tetragonal LaRu₂Al₂B in P4/mmm, no. 123, neutral ruthenium-site vacancy, ruthenium-rich environment; DFT (r2SCAN); defect formation energy: 2.91 eV
Sr11Mg2Si10 in C2/m, neutral Mg vacancy, Mg-rich; DFT (r2SCAN); defect formation energy: 1.58 eV
MnFeV4O12 in C2, neutral Fe vacancy, Fe-rich; r²SCAN+U; defect formation energy: 2.97 eV
triclinic Zn₂(AsO₄)(OH) in P-1, no. 2, neutral hydrogen-site vacancy, hydrogen-rich environment; DFT (r2SCAN); defect formation energy: 2.99 eV